K2PdBr4 (I4/mmm) by PBEsol (remark: doubtful) -> density of states within about 0.2 eV of the Fermi level 0.190 states/eV per atom
TaWMo2P4 (Pmm2, no. 25), ε_biax = -1.6% in the (001) plane by revPBE -> density of states within about 0.2 eV of the Fermi level 0.378 states/eV per atom
TaGe (F-43m, no. 216) by PBE -> density of states within about 0.2 eV of the Fermi level 0.841 states/eV per atom, mean Fermi velocity 3.756 10⁵ m/s, elastic constant C11 97.84 GPa, elastic constant C12 84.62 GPa, elastic constant C44 -11.62 GPa
ZrSnSe4, sheet by PBE+SOC -> density of states within about 0.2 eV of the Fermi level 0.198 states/eV per atom
ZnPbSe2 (R-3m) by PBEsol -> density of states within about 0.2 eV of the Fermi level 0.055 states/eV per atom
RuFe (Cmmm), at 16 GPa by PBE -> density of states within about 0.2 eV of the Fermi level 1.276 states/eV per atom, mean Fermi velocity 3.898 10⁵ m/s, spin polarisation near the Fermi level -4.36 %, largest spin moment on one atom 2.459 μB
PtPdSi2 (P2_1/m, no. 11), ε = -1.5% along [100], all other strain components zero by PW91 -> density of states within about 0.2 eV of the Fermi level 0.234 states/eV per atom
Ti3Co3Ge2Si (P-6, no. 174) by revTPSS -> density of states within about 0.2 eV of the Fermi level 0.751 states/eV per atom
CSi2 (Imma, no. 74) by PBE+SOC -> density of states within about 0.2 eV of the Fermi level 0.162 states/eV per atom
NiAuMg2 (P4/mmm), -1% biaxial strain in the (110) plane by optB86b-vdW -> density of states within about 0.2 eV of the Fermi level 0.445 states/eV per atom, mean Fermi velocity 6.824 10⁵ m/s
In2PSb (R3m, no. 160) by PBE (remark: doubtful) -> density of states within about 0.2 eV of the Fermi level 0.047 states/eV per atom
Mg2Sn3O5 (R3m, no. 160) by PBE -> density of states within about 0.2 eV of the Fermi level 0.197 states/eV per atom